Crystal	Symmetry	Method	Remark	Result	experimental value
GaGdMg	P6̄2m, no. 189	r2SCAN meta-GGA	metallic, and in good metals electrons carry most of the heat	bulk over shear modulus 1.27; longitudinal sound speed 4.58 km/s; transverse sound speed 2.84 km/s; mean sound speed 3.13 km/s; Debye temperature 328 K; minimum lattice thermal conductivity 0.71 W/(m K)	-
In₂MgS₄	Fd3̄m, no. 227	HSE06 hybrid DFT	-	computed least direct gap 2.75 eV; computed band gap with spin-orbit coupling 2.73 eV	-
FeGe₃Nb₄	I4/mcm, no. 140	r2SCAN meta-GGA	-	site moments (Fe) 2.85 μB	-
Ga₇La₂Rh	P4̄m2, no. 115	r2SCAN meta-GGA	-	formation energy -0.66 eV/atom	-
Cs₂O₁₂Ta₃U	R3̄m, no. 166	r2SCAN meta-GGA	-	net magnetic moment 0.04 μB/atom	-
Al₂CoFe₂Hf₂Rh	P4̄m2, no. 115	r2SCAN meta-GGA	-	shear modulus 126 GPa; Young's modulus 312 GPa; Poisson ratio 0.23; density 10.3 g/cm³; hydrostatic bulk modulus 196 GPa; universal anisotropy index 0.00	-
La₃Ni₂Si₃	Cmcm, no. 63	r2SCAN meta-GGA	-	nearest neighbours (Ni–Si) 2.40 Å; nearest neighbours (La–Ni) 2.99 Å; nearest neighbours (La–Si) 3.02 Å	-
Ir₂Y₃	R3̄, no. 148	r2SCAN meta-GGA	-	computed band gap 0.00 eV	Ir2Y3 (I4/mcm): band gap 0 eV (a metal, no gap)
ordered Cs₂.₅Na₀.₅As	P6₃/mmc, no. 194	r2SCAN+rVV10	-	electron density of states mass 0.24 m_e; effective density of conduction states at 300 K 3e+18 per cm³; distance to the next conduction band 0.49 eV; hole mass 3.0 m_e; hole density of states mass 5.3 m_e; effective density of valence states at 300 K 3.1e+20 per cm³	-
BaNi₂Rh	R3̄m, no. 166	r2SCAN meta-GGA	-	quadrupole coupling size (Ni) 3.58 MHz; highest NQR line (Ni) 1.79 MHz; field gradient Vzz (Rh) -2.23 ×10²¹ V/m²; field gradient's asymmetry (Rh) 0.00	-
Zr6PtBi2	P-62m	r2SCAN meta-GGA	-	mean Bader charge (Zr) 1.03 e; mean Bader charge (Pt) -2.71 e; mean Bader charge (Bi) -1.73 e	-
Co2Sn3Se3	R-3	r2SCAN meta-GGA	-	mean electron effective mass 1.10 m_e	-